Calculated properties

compound  space group  case  method  remark  result
BaCa2Mg2Sn2 (10-11)  R-3m  13.0 Å thin film  HISS  -  density of electronic states g(E) within roughly 0.2 eV on either side of the Fermi level 0.388 states/eV per atom
CoAl  P3m1  (11-20) surface, 6.7 Å film  r²SCAN  -  density of electronic states g(E) within roughly 0.2 eV on either side of the Fermi level 0.557 states/eV per atom; spin polarisation near the Fermi level -19.62 %; maximum spin magnetic moment on a single atom 1.851 μB
In2Ga2N3As  P3m1  -  HSE  -  density of electronic states g(E) within roughly 0.2 eV on either side of the Fermi level 0.061 states/eV per atom
Ti3MoC4 (11-20)  R-3m  7.6 Å thin film  HSE  -  density of electronic states g(E) within roughly 0.2 eV on either side of the Fermi level 0.252 states/eV per atom
Mg3Ir2PtIn3 (10-10)  P-62m  13.2 Å thin film  r2SCAN+SOC  -  density of electronic states g(E) within roughly 0.2 eV on either side of the Fermi level 0.398 states/eV per atom
BaRhPdSb2  -  (100) surface slab, ~9 Å thick, indexed on the ordered crystal's axes  mBEEF  -  density of electronic states g(E) within roughly 0.2 eV on either side of the Fermi level 0.660 states/eV per atom
RhNiSi4 (11-20)  R-3m  5.8 Å thin film  GGA-PBEsol  -  density of electronic states g(E) within roughly 0.2 eV on either side of the Fermi level 0.554 states/eV per atom
Ag7In3 (110)  C2/m  8.1 Å thin film  r²SCAN  doubtful  density of electronic states g(E) within roughly 0.2 eV on either side of the Fermi level 0.283 states/eV per atom
Ru2CoNiAl4 (100)  I4/mmm  8.3 Å thin film  GGA-PBEsol  -  density of electronic states g(E) within roughly 0.2 eV on either side of the Fermi level 0.765 states/eV per atom
hcp Ni (11-20)  -  6.1 Å thin film  GGA-PBEsol  -  density of electronic states g(E) within roughly 0.2 eV on either side of the Fermi level 1.794 states/eV per atom; spin polarisation near the Fermi level -80.20 %; maximum spin magnetic moment on a single atom 0.791 μB
Fe3Al (100)  I4/mmm  4.0 Å thin film  GGA-PBEsol  -  density of electronic states g(E) within roughly 0.2 eV on either side of the Fermi level 0.840 states/eV per atom; spin polarisation near the Fermi level -25.75 %; maximum spin magnetic moment on a single atom 2.400 μB
Cr5Mn  C2/m  -  HISS  -  density of electronic states g(E) within roughly 0.2 eV on either side of the Fermi level 0.472 states/eV per atom